Computed values

HSE (32% exact exchange) with Kumagai-Oba charge correction predicts that germanium in Al39Ga9N48 has a (+/−) transition level depth of 0.598 eV, an effective correlation energy U_eff of -0.735 eV and a vertical (optical) ionisation energy of 2.43 eV.
Our DFT code (r2SCAN, Freysoldt) predicts that the Si defect in Al43Ga5N48 (−1.5% strain) has a (+/−) transition level depth of -0.112 eV, an effective correlation energy U_eff of 0.334 eV and a vertical (optical) ionisation energy of 1.29 eV.
VASP (PBEsol, Makov-Payne) gives the Se defect in Al16Ga28B4N48 (−1% strain) a (+/−) transition level depth of -0.352 eV and a vertical (optical) ionisation energy of 0.666 eV.
VASP (PBEsol, Makov-Payne) predicts that tin in Al28Ga20N48 has a (+/−) transition level depth of -0.159 eV, an effective correlation energy U_eff of 0.409 eV and a vertical (optical) ionisation energy of 1.09 eV.
Our DFT code (r2SCAN, Freysoldt) gives the C defect in Al12Ga33In3N48 (−0.45% strain) a (+/−) transition level depth of -0.138 eV, an effective correlation energy U_eff of 0.403 eV and a vertical (optical) ionisation energy of 0.924 eV.
HSE (32% exact exchange) with Kumagai-Oba charge correction gives the C defect in Al46In2N48 (+2% strain) a (+/−) transition level depth of 1.49 eV and an effective correlation energy U_eff of 0.759 eV.
VASP (PBEsol, Makov-Payne) gives the Se defect in Al31Ga16B1N48 (−1% strain) a (+/−) transition level depth of -0.0109 eV, an effective correlation energy U_eff of 0.121 eV and a vertical (optical) ionisation energy of 0.748 eV.
Our DFT code (r2SCAN, Freysoldt) gives sulfur in Al39Ga4In5N48 a (+/−) transition level depth of -0.297 eV and a vertical (optical) ionisation energy of 0.626 eV.
Our DFT code (r2SCAN, Freysoldt) predicts that tin in Al27Ga19In2N48 has a (+/−) transition level depth of -0.206 eV, an effective correlation energy U_eff of 0.496 eV and a vertical (optical) ionisation energy of 0.989 eV.
HSE (32% exact exchange) with Kumagai-Oba charge correction gives the Sn defect in Al36Ga12N48 (+1.5% strain) a (+/−) transition level depth of 0.528 eV, an effective correlation energy U_eff of -0.127 eV and a vertical (optical) ionisation energy of 1.88 eV.
VASP (PBEsol, Makov-Payne) predicts that the C defect in Al22Ga26N48 (+1% strain) has a (+/−) transition level depth of -0.206 eV, an effective correlation energy U_eff of 0.495 eV and a vertical (optical) ionisation energy of 0.880 eV.
HSE (32% exact exchange) with Kumagai-Oba charge correction gives Sn in Al38Ga10N48 a (+/−) transition level depth of 0.790 eV, an effective correlation energy U_eff of -0.212 eV and a vertical (optical) ionisation energy of 2.21 eV.